Calculated properties

triclinic C16H12CdN10O6 (space group P-1, No. 2) was studied in r2SCAN+rVV10, where its average electron effective mass equals 8.00 mₑ.
Within r2SCAN+rVV10, orthorhombic PaFr3Te4 (space group Cmmm, No. 65) is found to have an energy above hull (E_hull) of 26 meV per atom, a mass density of 6.05 g/cm3 and an E_form (SOC) of -1.148 eV per atom.
Within DFT-r2SCAN, tetragonal Ga4Au3Ba2Ge (space group P-4m2, No. 115) is found to have a NN Au–Ga separation of 2.64 Å, a NN Ga–Ge separation of 2.69 Å and a NN Ba–Ga separation of 3.51 Å.
Within DFT-r2SCAN, tetragonal GaMoMn2 (space group P4/mmm, No. 123) is found to have a manganese 3d density of states at the Fermi energy per eV per manganese atom of 0.49, a molybdenum 4d density of states at the Fermi energy per eV per molybdenum atom of 1.07, a gallium 4s density of states at the Fermi energy per eV per gallium atom of 0.033 and a gallium 4p density of states at the Fermi energy per eV per gallium atom of 0.16.
Within r2SCAN+rVV10, monoclinic CrZnCsTe3 (space group P2_1/m, No. 11) is found to have a magnetization M of 0.50 μB per atom.
tetragonal SnPtO4 (space group I4_1md, No. 109) was studied in DFT-HSE06, where its calculated energy band gap equals 2.62 eV.
WMo (space group P-1) was studied in DFT-r2SCAN, where its second-order elastic constant C11 equals 495 GPa, its second-order elastic constant C12 equals 201 GPa, its second-order elastic constant C13 equals 189 GPa, its second-order elastic constant C22 equals 472 GPa, its second-order elastic constant C23 equals 217 GPa and its second-order elastic constant C33 equals 481 GPa.
Within r2SCAN+rVV10 shifted to the HSE06 gap, orthorhombic MgLi2I2Br2 (space group Cmmm, No. 65) is found to have a n(0) of 1.94, an ε_inf of 3.75, a 589 nm refractive index of 1.98, a double refraction at long wavelengths of 0.019, a birefringence at a wavelength of 589 nm of 0.023 and a reciprocal dispersive power of 30.
rhombohedral La3Ca2 (space group R-3m, No. 166) was studied in DFT-r2SCAN, where its ΔEf equals 0.02 eV per atom.
orthorhombic IrRh5Mg6 (space group Immm, No. 71) was studied in DFT-r2SCAN, where its mean Bader charge on magnesium atoms equals 1.59 e, its mean Bader charge on rhodium atoms equals -1.51 e and its mean Bader charge on iridium atoms equals -1.97 e.
monoclinic VCuK2Cl6 (space group C2, No. 5) was studied in r2SCAN+U+rVV10, where its NN Cu–Cl separation equals 2.29 Å, its NN V–Cl separation equals 2.34 Å and its NN K–Cl separation equals 3.13 Å.
Within DFT-r2SCAN, monoclinic Ca4S3Cl2 (space group C2/m, No. 12) is found to have a r2SCAN band gap without spin-orbit coupling of 3.37 eV.